Calculated properties

gas-phase dissociative ionization e⁻ + Hf(NMe2)(OH)3 → Hf(OH)3⁺ + NMe2 + 2 e⁻
functional: PBE0-D3(BJ)//ωB97X-D3(BJ)
remark: not checked against measurements
0 K thermochemical limit for the reaction: 10.23 eV

Co(0001) clean surface, reaction MoO2Cl* → MoO2* + Cl* (further dissociation; following MoO2Cl2 → MoO2Cl* + Cl*; the grafted Mo is bonded to four Co of the surface), in-plane supercell area 0.84 nm²
functional: r2SCAN+rVV10
q_Bader of the reacting Co atom at the TS: 0.16 e
q_Bader of the reacting Mo atom at the TS: 1.61 e
q_Bader of the reacting Cl atom at the TS: -0.58 e

monoclinic AlCu (space group C2/m), missing Al atom (VAl), the 4i Al position whose shortest interatomic distance is 2.43 Å, to Cu, lattice parameter β = 125°
functional: RPBE + dilute-defect thermodynamics
remark: not checked against measurements
effective E_f of the defect in stoichiometric material at low T: 1.21 eV

amorphous In-Ga-Zn-O (In:Ga:Zn = 4:1:1), O atom (bonded to 3 In; 2.53 Å from the defect) at interstitial H (charge -1; as H on metal; nearest metals In at 1.9 Å, In at 2.2 Å, In at 2.5 Å, In at 2.6 Å and Zn at 3.2 Å)
functional: HSE06 on r2SCAN geometries
remark: such values missed their lab check; a learned potential made the glass; usually not the lowest form at this charge; includes a lasting rearrangement of the glass
C_Q(¹⁷O): 4.75 MHz

gaseous IrOI, name: iodooxoiridium
functional: ωB97M-V//ωB97X-D3(BJ)
remark: a ground state's spin is unsure
iridium 5d content of the orbital containing the added electron in the relaxed negative ion: 56 %
oxygen 2p content of the orbital containing the added electron in the relaxed negative ion: 29 %
iridium 6s content of the orbital containing the added electron in the relaxed negative ion: 6 %
iodine 5p content of the orbital containing the added electron in the relaxed negative ion: 6 %
root-mean-square (RMS) radius of the orbital occupied by the extra electron in the geometry-optimized anion: 1.6 angstrom

formation of SiH2ClSiH2Cl from SiH2Cl2 and SiH2 via gas-phase insertion
functional: transition-state theory with Eckart tunneling on ωB97M-V//ωB97X-D3(BJ)
remark: this method missed its lab check on rates; overstated, as the saddle lies below the reactants; may be far slower at low pressure
log10 of the fraction of collisions leading to reaction at 100 °C (high-pressure limit): -0.9
log10 of the fraction of collisions leading to reaction at 200 °C (high-pressure limit): -1.7
log10 of the fraction of collisions leading to reaction at 300 °C (high-pressure limit): -2.1
log10 of the fraction of collisions leading to reaction at 400 °C (high-pressure limit): -2.5

amorphous In-Ga-Zn-O (In:Ga:Zn = 10:1:1), O atom (bonded to 3 In and 1 Zn at 1.96 to 2.28 Å), quenched, defect-free, sample ID 3
functional: DFT (r2SCAN)
remark: such values missed their lab check; a learned potential made the glass
C_Q(¹⁷O): 3.70 MHz
asymmetry parameter of the nuclear quadrupole interaction: 0.38

cubic titanium carbide (space group Fm-3m), N randomly substituted for C, C-site fraction 6%, overall site fraction 2.9/100
functional: DFT-PBEsol
typical spacing from one nitrogen atom to the closest other nitrogen atom: 4.55 angstrom
typical separation of N from its nearest C neighbour: 3.02 angstrom
typical separation of N from its nearest Ti neighbour: 2.14 angstrom
typical spacing from one carbon atom to the closest other carbon atom: 3.03 angstrom
typical separation of C from its nearest Ti neighbour: 2.14 angstrom
typical spacing from one titanium atom to the closest other titanium atom: 3.03 angstrom

SiH/PtSi(011), Si-terminated (axes b < a < c), slab cell with a surface area of 1.58 nm²
functional: rev-vdW-DF2
eΦ at an adsorbate coverage of 7.6 per nm²: 4.60 eV
average Bader charge per adsorbate at a coverage of 7.6 nm⁻²: 0.24 e
eΦ at an adsorbate coverage of 10.1 per nm²: 4.69 eV
average Bader charge per adsorbate at a coverage of 10.1 nm⁻²: 0.19 e
eΦ at an adsorbate coverage of 11.4 per nm²: 4.55 eV
average Bader charge per adsorbate at a coverage of 11.4 nm⁻²: 0.19 e

Gd-substituted wurtzite Ga0.75Sc0.25N (2.08% cation-site substitution), fully relaxed, one Ga35Sc12GdN48 SQS, uniform switching through the layered hexagonal (P6_3/mmc) structure
functional: r2SCAN+rVV10
remark: not checked against measurements
barrier height for polarization switching: 261.3 meV per formula unit
E_reversed − E_initial (dopants fixed in place): 5.3 meV per formula unit

an extra Pt atom in amorphous TaN, relaxed from the largest voids, mean over sites
functional: RPBE on r2SCAN geometries
remark: the same calculation in r2SCAN missed its lab check; a learned potential made the glass; other atoms move most in some hops; single hops understate the barrier to diffusion
activation energy of the lowest-barrier elementary jump: 1.81 eV
solution energy at the transition state of the lowest-barrier hop (bulk Pt reference): 2.46 eV

the fourth transition state in the aqueous oxidation of the Ge-Si bond of Ge(OSiH3)3-SiH3 (a cluster model of SiGe under its native oxide) by HO2⁻, 3 further explicit waters, etchant at 1 mol/L, multistep oxidation; at this point: Ge-O forms and O-O breaks
functional: ωB97M-V/SMD//B3LYP-D4
IAO atomic charge at the Ge centre: 0.91 e
intrinsic atomic orbital (IAO) charge of the departing silicon: 1.02 e
Wiberg index of the developing Ge···O bond: 0.27

β-Si3N4(0001) (NH2: 6.0 nm⁻², NH: 6.0 nm⁻²), band of the antisymmetric Mo-F stretch of F bonded to Mo (mixed with the torsion of NH2 bonded to Si; the lower in wavenumber of 2 such; one mode per cell) at the reacting site after the step N-MoF5* + NH3 → N-MoF4(NH2)* + HF (earlier: MoF6 binds at N-H and loses F as HF; one surface proton had also moved), 1.5 nm² per periodic cell
functional: r2SCAN+rVV10
remark: the product may have lower forms
mean length of the bonds involved in the stretch: 1.973 angstrom
Cartesian interatomic force constant along the bond: 10.5 eV/Å²

bcc Mo Σ23 asymmetric GB (40.5°, (5 -14 3)/(-5 -13 6)) with an interstitial C atom, MLIP stability rank 61/82 (rank 1 most stable), solute coverage 0.66 atoms/nm²
functional: RPBE
remark: not checked against measurements
E_seg relative to the most stable site in bulk Mo (negative if bound): -0.47 eV

the gas-phase reaction GaH2(OiPr) → GaH2 + OiPr
functional: a collision-limit estimate on CCSD(T)//PBE0-D3(BJ)
remark: not checked against measurements
log10 of an upper bound on the high-pressure rate constant in s⁻¹ at 200 °C: -26.9
log10 of an upper bound on the high-pressure rate constant in s⁻¹ at 300 °C: -19.0
log10 of an upper bound on the high-pressure rate constant in s⁻¹ at 400 °C: -13.4

amorphous InGaZnO4 quenched at 270 K/ps, O atom (bonded to 3 In and 1 Zn; 3.78 Å from the defect) at interstitial H (charge +1; as a hydroxyl; nearest metals Zn at 2.6 Å, Zn at 2.6 Å, Zn at 2.7 Å, In at 2.9 Å and Ga at 3.1 Å)
functional: DFT (r2SCAN)
remark: such values missed their lab check; a learned potential made the glass
C_Q(¹⁷O): -1.81 MHz
asymmetry parameter of the nuclear quadrupole interaction: 0.82

SiF3CH3* -> SiF2CH3* + F* on δ-Ni2Si(100) with Ni termination, in the b < a < c setting
functional: harmonic transition-state theory on optB88-vdW//rev-vdW-DF2
remark: the same calculation in rev-vdW-DF2 missed its lab check on barriers; the saddle is mainly another motion than the bond's breaking
base-10 logarithm of the forward reaction rate constant in s⁻¹ at 200 °C: 0.6
base-10 logarithm of the forward reaction rate constant in s⁻¹ at 300 °C: 2.6
base-10 logarithm of the forward reaction rate constant in s⁻¹ at 400 °C: 4.1
log10 of the reverse rate coefficient in s⁻¹ per surface site at 300 °C, for unit coverages of the reacting species: 4.6
log10 of the reaction probability per gas-surface collision at 300 °C: -9.0

isolated neutral Ni–Ge atom pair, lowest-energy state found, zero impact parameter, as a function of c.m. collision energy
functional: scalar-relativistic MP2
remark: not checked against measurements; less sure, as one determinant describes the pair poorly
distance of closest approach r_0 at E = 100 eV: 0.989 angstrom

macedonite (PTO), Y substituting for Pb (YPb), using elemental reference phases for the atomic chemical potentials
functional: r2SCAN with HSE06 band edges
remark: not checked against measurements
energy of defect formation with the Fermi level at the gap centre: -6.10 eV
favored charge state for the Fermi level at the gap center: 1 e

isolated neutral Ni–As atom pair, lowest electronic state obtained, classical binary collision, repulsive part of the potential only, arsenic on nickel at rest, incident energy in the lab frame
functional: scalar-relativistic r2SCAN
remark: not checked against measurements
elastic stopping cross section at 228 eV: 398 eV Å²
elastic stopping cross section at 683 eV: 771 eV Å²
elastic stopping cross section at 2276 eV: 1400 eV Å²
elastic stopping cross section at 6829 eV: 2120 eV Å²

zinc-blende AlAs (space group F-43m), O on As's site next to interstitial H, charge 0, Cs symmetry, local vibrational mode: the 10th highest of 10 found about its light atoms, in a phonon gap
functional: DFT (r2SCAN)
remark: further local modes may be missing
fraction of the mode's kinetic energy on one Al atom 1.86 Å from the defect H atom: 0.33
fractional contribution to the mode kinetic energy from an As atom in the neighbourhood of the defect: 0.21
proportion of the vibrational mode's kinetic energy localised on the oxygen of the defect: 0.11
fraction of the mode's kinetic energy on one Al atom 1.69 Å from the defect H atom: 0.05

a-BN (sp²), reaction B-N + HF → B-F + H-N of one molecule with one B-N bond, one 1.51 Å bond screened for low product energy, nearest neighbours 3 N for the attacked B and 3 B for the leaving N, whose remaining bonds lie 105° and 135° from this one
functional: r2SCAN+rVV10
remark: this method missed its lab check on reaction energies; the glass is a bond-switching model; the molecule splits at another bond first
energy of reaction from the separated gas molecule and glass, negative when energetically favored: -3.80 eV

Mo_Se point defect in suspended monolayer 2H-WSe2
functional: hybrid DFT (HSE06)
remark: a lower bound, as the guest's own compounds aren't counted; not checked against measurements
formation energy of the neutral defect under W-rich conditions, with μ_Mo referenced to bcc Mo: 4.10 eV
formation energy of the neutral defect under Se-rich conditions, with μ_Mo referenced to bcc Mo: 5.07 eV

rhombohedral perovskite LAO, oxygen–lanthanum divacancy (VO–VLa), ground-state structure at each charge state q
functional: DD-r2SCAN
remark: rough, as the host's stress is far from linear; not checked against measurements
lowest of the three principal elastic dipole components, charge -1, Fermi level pinned to the VBM (positive = lattice dilation): -6.5 eV
middle eigenvalue of the elastic dipole tensor, charge state -1, E_F at the valence band maximum (positive for lattice expansion): 0.1 eV
largest eigenvalue of the defect force-dipole tensor at charge -1, with the Fermi level at the valence band edge (positive when the defect expands the lattice): 3.1 eV

a-InGaO (In:Ga = 1:1), Ga atom (bonded to 5 O at 1.85 to 2.35 Å), quenched, defect-free, sample ID 2
functional: DFT (r2SCAN)
remark: such values missed their lab check; a learned potential made the glass
⁷¹Ga quadrupole coupling C_Q (eQV_zz/h): -23.3 MHz
asymmetry parameter of the nuclear quadrupole interaction: 0.24

dipolar dissociation (DD) channel e⁻ + IrO(OH)2 → O⁻ + [Ir(OH)2]⁺ + e⁻ (gas phase)
functional: r2SCAN-D4//ωB97X-D3(BJ)
remark: not checked against measurements; includes a large, rough spin-orbit shift
0 K thermochemical limit for the reaction: 12.28 eV

α-quartz silica (space group P3_221), Be substituting for Si (BeSi), charge -1, spin 1/2, about C1 symmetry, nucleus: Si with 4 O at 1.61 to 1.63 Å, 3.51 Å from the atom with the most spin
functional: PBEsol on HSE06 geometries
remark: the isotropic part lacks core polarization
²⁹Si isotropic hyperfine coupling constant: 14.2 MHz
²⁹Si dipolar hyperfine coupling T (A∥ = a_iso + 2T): -1.49 MHz

isolated neutral Ar–Ba atom pair, lowest-energy state found, zero impact parameter, as a function of c.m. collision energy
functional: scalar-relativistic PBE0
remark: not checked against measurements
distance of closest approach r_0 at E = 1000 eV: 0.599 angstrom
distance of closest approach r_0 at E = 3000 eV: 0.4087 angstrom

CCHCCHCC adsorbed on Ru(10-15)
functional: RPBE//rev-vdW-DF2
remark: the same calculation in rev-vdW-DF2 missed its lab check
reaction energy of formation from gaseous CH4 and gaseous H2: 8.26 eV

c-silicon, Ni–S defect pair (Ni_i–S_Si), N↑ − N↓ equivalent to 0 μB at q = 0 and 1 μB at q = -1, higher-lying local minimum at q = 0
functional: DFT (r2SCAN)
remark: it has rearranged away from the named sites
configuration coordinate displacement ΔQ for the 0/-1 transition: 1.25 amu^½ Å
largest atomic displacement between the 0 and -1 charge states: 0.08 angstrom

unsupported 3-cation-layer (001) slab cleaved from ferroelectric o-ZrO2 (Pca21), polar axis along c, clean surfaces, labeled by the as-cut polarization
functional: r2SCAN+rVV10
remark: not checked against measurements; the film left that phase as it relaxed, and what it became depends on the search
surface excess energy per unit area relative to the parent crystal, averaged over both sides: 1.683 J/m²
energy above the bulk monoclinic (P21/c) polymorph: 969.3 meV per cation
vacuum level offset ΔE_vac (positive polar face minus negative polar face): -0.02 eV

fluorinated monoclinic HfO2(-111) surface at a F coverage of 18.3 nm⁻², reaction Hf* + F* + Hacac(g) → Hf(acac)* + HF(g) at a top Hf atom (originally bonded to already come out onto the surface, 6.3 Å from its site, and has 6 F), with surface reconstruction, 1.31 nm² surface cell
functional: RPBE//r2SCAN+rVV10
remark: not checked against measurements; the surface has many rebuilt forms, and lower ones may exist; the surface is metastable, as it has a lower form
reaction energy of ligand uptake: 0.45 eV